Calculated properties

Within ωB97M-V//ωB97X-D3(BJ), the gas-phase dissociation Cu(nacnac)(SMe2)⁺ → Cu(nacnac) + Me2S⁺ (nacnac: N,N'-dimethyl-2,4-pentanediiminato) (remark: not checked against measurements) is found to have a dissociation energy at 0 K of 3.44 eV. Within ωB97M-V//ωB97X-D3(BJ), the gas-phase dissociation S(OEt)2⁺ → S(OEt)⁺ + OEt (remark: not checked against measurements; a structure keeps a stray imaginary mode) is found to have a dissociation energy at 0 K of 3.47 eV. the gas-phase dissociation Ti(OMe)4(SMe2)⁺ → Ti(OMe)4 + Me2S⁺ was studied in ωB97M-V//ωB97X-D3(BJ) (remark: not checked against measurements), where its dissociation energy at 0 K equals 1.22 eV. Within ωB97M-V//ωB97X-D3(BJ), the gas-phase dissociation Ge(MeCp)2⁻ (rearranged) → Ge(MeCp) + MeCp⁻ (remark: not checked against measurements) is found to have a dissociation energy at 0 K of 1.27 eV. Within ωB97M-V//ωB97X-D3(BJ), the gas-phase dissociation SiMe2(NMe2)⁺ → SiMe2 + NMe2⁺ (rearranged) (remark: not checked against measurements) is found to have a dissociation energy at 0 K of 3.22 eV. Within ωB97M-V//ωB97X-D3(BJ), the gas-phase dissociation CoCp(NCMe)⁺ (rearranged) → Co(NCMe)⁺ + Cp (NCMe: acetonitrile) (remark: not checked against measurements) is found to have a dissociation energy at 0 K of 3.44 eV. Within ωB97M-V//ωB97X-D3(BJ), the gas-phase dissociation PMe2(NEtMe)⁺ → PMe2⁺ + NEtMe (remark: not checked against measurements) is found to have a dissociation energy at 0 K of 3.61 eV. the gas-phase dissociation Mg(NMe2)⁺ → Mg + NMe2⁺ (rearranged) was studied in ωB97M-V//ωB97X-D3(BJ) (remark: not checked against measurements; a ground state's spin is unsure; the ion is at best metastable), where its dissociation energy at 0 K equals -0.06 eV. the gas-phase dissociation As(NH2)(OtBu)2⁻ → As(OtBu)2⁻ + NH2 was studied in ωB97M-V//ωB97X-D3(BJ) (remark: not checked against measurements; the ion is at best metastable), where its dissociation energy at 0 K equals 1.90 eV. Within ωB97M-V//ωB97X-D3(BJ), the gas-phase dissociation Te(OH)(OtBu)⁻ → Te(OH) + OtBu⁻ (remark: not checked against measurements) is found to have a dissociation energy at 0 K of 1.70 eV. Within ωB97M-V//ωB97X-D3(BJ), the gas-phase dissociation MoO2(NH2)(iPr-amd)⁺ → MoO(NH2)(iPr-amd)⁺ + O (iPr-amd: N,N'-diisopropylacetamidinato) (remark: not checked against measurements) is found to have a dissociation energy at 0 K of 3.79 eV. Within ωB97M-V//ωB97X-D3(BJ), the gas-phase dissociation Te(NH2)(NEt2)⁺ → Te(NEt2) + NH2⁺ (remark: not checked against measurements; the ion is at best metastable) is found to have a dissociation energy at 0 K of 6.23 eV. the gas-phase dissociation ScEt2(OH)⁻ (rearranged) → ScEt2⁻ + OH was studied in ωB97M-V//ωB97X-D3(BJ) (remark: not checked against measurements), where its dissociation energy at 0 K equals 5.17 eV. Within ωB97M-V//ωB97X-D3(BJ), the gas-phase dissociation MoCl(NCMe)⁻ (rearranged) → Mo(NCMe)⁻ + Cl (NCMe: acetonitrile) (remark: not checked against measurements; the ion may have a lower form; a ground state's spin is unsure) is found to have a dissociation energy at 0 K of 5.47 eV. the gas-phase dissociation La(SMe)3⁺ → La(SMe)2 + SMe⁺ (rearranged) was studied in ωB97M-V//ωB97X-D3(BJ) (remark: not checked against measurements), where its dissociation energy at 0 K equals 4.03 eV. the gas-phase dissociation CuCl(NMe3)⁻ (in loosely held pieces) → CuCl⁻ + NMe3 was studied in ωB97M-V//ωB97X-D3(BJ) (remark: not checked against measurements; the ion is at best metastable; a dipole-bound anion wouldn't show in this basis), where its dissociation energy at 0 K equals 0.20 eV. Within ωB97M-V//ωB97X-D3(BJ), the gas-phase dissociation AsH(OiPr)2⁺ → As(OiPr)2⁺ + H (remark: not checked against measurements) is found to have a dissociation energy at 0 K of 0.88 eV. Within ωB97M-V//ωB97X-D3(BJ), the gas-phase dissociation MoO2(NH2)(iPr-amd)⁻ → MoO(NH2)(iPr-amd)⁻ + O (iPr-amd: N,N'-diisopropylacetamidinato) (remark: not checked against measurements) is found to have a dissociation energy at 0 K of 6.41 eV. Within ωB97M-V//ωB97X-D3(BJ), the gas-phase dissociation W(C2Me2)(CO)5⁺ → W(CO)5 + MeC≡CMe⁺ (C2Me2: 2-butyne) (remark: not checked against measurements) is found to have a dissociation energy at 0 K of 3.74 eV. the gas-phase dissociation LaCp2(SiH3)⁻ → LaCp(SiH3)⁻ + Cp was studied in ωB97M-V//ωB97X-D3(BJ) (remark: not checked against measurements; a ground state's spin is unsure; spin-contaminated), where its dissociation energy at 0 K equals 4.43 eV. the gas-phase dissociation GaCl2(hmds)⁺ → GaCl2 + hmds⁺ (rearranged) (hmds: bis(trimethylsilyl)amido) was studied in ωB97M-V//ωB97X-D3(BJ) (remark: not checked against measurements), where its dissociation energy at 0 K equals 1.07 eV. the gas-phase dissociation V(NtBu)Cl3⁻ → V(NtBu)Cl2 + Cl⁻ was studied in ωB97M-V//ωB97X-D3(BJ) (remark: not checked against measurements; the double hybrid and the other functionals disagree), where its dissociation energy at 0 K equals 2.75 eV. Within ωB97M-V//ωB97X-D3(BJ), the gas-phase dissociation Mn(EtCp)(OH)⁻ → Mn(OH)⁻ + EtCp (remark: not checked against measurements; spin-contaminated) is found to have a dissociation energy at 0 K of 2.57 eV. Within ωB97M-V//ωB97X-D3(BJ), the gas-phase dissociation TeCl(NHtBu)⁻ → TeCl + NHtBu⁻ (remark: not checked against measurements) is found to have a dissociation energy at 0 K of 2.95 eV. the gas-phase dissociation MgCp(OSiMe3)⁻ → Mg(OSiMe3) + Cp⁻ was studied in ωB97M-V//ωB97X-D3(BJ) (remark: not checked against measurements), where its dissociation energy at 0 K equals 1.92 eV. the gas-phase dissociation AsMe2(NEtMe)⁺ → AsMe(NEtMe)⁺ + CH3 was studied in ωB97M-V//ωB97X-D3(BJ) (remark: not checked against measurements), where its dissociation energy at 0 K equals 1.63 eV. Within ωB97M-V//ωB97X-D3(BJ), the gas-phase dissociation Cr(CO)5(NCMe)⁺ → Cr(CO)4(NCMe) + CO⁺ (NCMe: acetonitrile) (remark: not checked against measurements; far from the other functionals; the double hybrid and the other functionals disagree) is found to have a dissociation energy at 0 K of 9.06 eV. the gas-phase dissociation Cu(OH)(iPr-amd)⁻ (rearranged) → Cu(OH) + iPr-amd⁻ (iPr-amd: N,N'-diisopropylacetamidinato) was studied in ωB97M-V//ωB97X-D3(BJ) (remark: not checked against measurements; the double hybrid and the other functionals disagree), where its dissociation energy at 0 K equals 3.15 eV. Within ωB97M-V//ωB97X-D3(BJ), the gas-phase dissociation TeCl(NEt2)⁻ → TeCl⁻ + NEt2 (remark: not checked against measurements) is found to have a dissociation energy at 0 K of 1.09 eV. the gas-phase dissociation TeMe(OtBu)⁺ → TeMe⁺ + OtBu was studied in ωB97M-V//ωB97X-D3(BJ) (remark: not checked against measurements), where its dissociation energy at 0 K equals 3.05 eV. the gas-phase dissociation ScEt2(NH2)⁺ → ScEt2⁺ (rearranged) + NH2 was studied in ωB97M-V//ωB97X-D3(BJ) (remark: not checked against measurements), where its dissociation energy at 0 K equals 2.44 eV. the gas-phase dissociation Ni(dmae)2⁻ → Ni(dmae) + dmae⁻ (dmae: 2-dimethylaminoethoxo) was studied in ωB97M-V//ωB97X-D3(BJ) (remark: not checked against measurements), where its dissociation energy at 0 K equals 2.83 eV.